crystal & symmetry & measured & method & remark & E$_{f}$ [eV/atom] \\
\hline
Cd1 Mg2 O4 Zn1 & P4/mmm & - & DFT-PBE & - & -1.83 \\
Pb2 Se1 Te1 & Pmc2$_{1}$ & - & rev-vdW-DF2 & - & -0.45 \\
As1 In3 P1 Sb1 & P3m1 & - & PET-OMat-S (machine-learned potential) & - & -0.15 \\
Cr1 O6 Te1 & Pmn2$_{1}$ & - & DFT-PBE & doubtful: it includes the strain energy of another functional's geometry & -0.72 \\
Hf1 S5 Se5 V4 & P3m1 & - & PBE+D3(BJ) & - & -0.90 \\
Ca3 Cr2 O7 & Cmc2$_{1}$ & - & PBE+U & - & -2.75 \\
Al1 Hf3 Pb1 Zr3 & R$\bar{3}$ & - & DFT-r2SCAN & - & -0.18 \\
Ag1 Sb1 Sn8 & C222 & - & DFT-PBEsol & - & 0.03 \\
Co2 Ni1 Si3 V3 & P3m1 & - & DFT-PBE & - & -0.30 \\
chromium diphosphide & P6/mmm & - & RPBE & not the ground state; doubtful: it includes the strain energy of another functional's geometry & 0.55 \\
Pb3 S2 Se1 & P$\bar{3}$m1 & - & MS2 & doubtful: it includes the strain energy of another functional's geometry & -0.51 \\
Au1 H4 Li3 O4 & Cm & - & SevenNet-l3i5 (machine-learned potential) & - & -1.23 \\
hexagonal Na3Bi & P63/mmc & formation enthalpy = -45.5 kcal/mol (hexagonal, 298 K) & DFT-PBE & - & -0.39 \\
Fe3Co2Ni & Cmmm & - & DFT-PBEsol & - & 0.02 \\
Ru1 Si2 Zr1 & Pmn2$_{1}$ & - & DFT-PBE & doubtful: it includes the strain energy of another functional's geometry & -0.69 \\
LaPt2Si & R-3m & - & DFT-PBEsol & - & -1.02 \\
Pd2HgNiO4 & C2/m & - & WC & doubtful: it includes the strain energy of another functional's geometry & -0.38 \\
Ge1 O4 Si1 & Cmmm & - & DFT (LDA) & - & -2.61 \\
Ti1 W1 & Pm$\bar{3}$m & - & PET-OMat-S (machine-learned potential) & - & 0.09 \\
Al1 C6 Ta5 & Pmmm & - & PET-MAD-S 1.6 (machine-learned potential) & - & -0.62 \\
ZnSc2O4 & Fd-3m & - & DFT-PBEsol & - & -3.00 \\
CaZrCd4Sb4 & P2/m & - & DFT-PBE & doubtful: it includes the strain energy of another functional's geometry & -0.19 \\
tetragonal rutile vanadium(IV) oxide & - & formation enthalpy = -713 kJ/mol (tetragonal) & revTPSS & doubtful: it includes the strain energy of another functional's geometry & -2.32 \\
MoB4 & Immm & - & AM05 & doubtful: it includes the strain energy of another functional's geometry & -0.22 \\
TaWMoNi & F-43m & - & PW91 & doubtful: it includes the strain energy of another functional's geometry & 0.07 \\
Ba2 Hf1 Te4 & I4/mmm & - & PW91 & doubtful: it includes the strain energy of another functional's geometry & -1.30 \\
InB5N6 & P-6m2 & - & MACE-MPA-0 (machine-learned potential) & doubtful: it includes the strain energy of another functional's geometry & 0.52 \\
Ge1 O6 S2 & P2$_{1}$/c & - & DFT-PBEsol & doubtful: it includes the strain energy of another functional's geometry & -1.31 \\
I6 In1 Sb1 & R3 & - & PBE+D3(BJ) & - & -0.74 \\
Li4In3GaSe8 & R3m & - & DFT-PBE & - & -0.81 \\
vanadium(V) sulfide & I4/mmm & - & DFT-PBE & - & -0.36 \\
Ge3 S4 Sn1 & Cm & - & DFT-r2SCAN & doubtful: it includes the strain energy of another functional's geometry & -0.23 \\